DFT results

[r2SCAN] ZrTa2N4 [No. 63]: energy of formation = -1.4 eV/atom
[r2SCAN] Ca3PbS4 [No. 47]: mean Bader basin volume (Ca) = 13.6 Å³, mean Bader basin volume (Pb) = 23.5 Å³, mean Bader basin volume (S) = 32.2 Å³
[r2SCAN] Mg2Ir6B [No. 225]: unscreened plasma energy of free electrons = 4.61 eV, lowest plasmon = 17.11 eV, plasmonic quality −ε1/ε2 at 633 nm = 0.33, sunlight absorbed by an opaque piece = 33 %, daylight through a 10 nm film = 21 %, mean interband ε2 from 800 to 2500 nm = 57
[r2SCAN+rVV10] C7H2BrF4NO [No. 2]: electron mass (at 6° from a) = 2.2 m_e, electron mass (at 15° from the normal to the ab plane) = 16 m_e, electron mass (at 14° from b) = 18 m_e
[r2SCAN] Zr2CuZn3 [No. 194]: energy of formation = -0.3 eV/atom
[r2SCAN+rVV10] InAlSe2 [No. 2]: energy above hull = 62 meV/atom, cohesive energy = 3.72 eV/atom, density = 4.65 g/cm³
[r2SCAN] Y5AuSn3 [No. 193]: log moment slope with log volume = -1.51, hydrostatic bulk modulus = 66.0 GPa
[r2SCAN] Sc3CoGa [No. 69]: mean Bader basin volume (Sc) = 12.9 Å³, mean Bader basin volume (Co) = 26.4 Å³, mean Bader basin volume (Ga) = 28.9 Å³